We ran r2SCAN+rVV10 on the band of the antisymmetric Ge-Si stretch of Si bonded to two Cl and two Ge (one mode per cell) at the reacting site after the step SiCl2(g) → SiCl2* (at the two atoms of one dimer (bare Ge and bare Ge)) on otherwise hydrogen-saturated 2×1 silicon (001) surface (computational cell 2.4 nm² in area) (remark: not checked against measurements; this method's intensities are noisy on Si and Ge, and weak ones by twofold or more; the product may have lower forms) and found that its infrared intensity (per cell, field normal to the surface) is 0.0 km/mol. When the band of the antisymmetric deformation of CH3 bonded to Si (2 modes per cell) at the reacting site after the step O-H* + SiMe2(NMe2)2 → O-SiMe(NMe2)2* + CH4 on hydroxylated α-cristobalite SiO₂(101) (single silanols, 4.9 OH/nm²) (computational cell 1.6 nm² in area) is calculated with rev-vdW-DF2 (remark: not checked against measurements; the product may have lower forms), the infrared intensity (per cell, field normal to the surface) is 2.6 km/mol.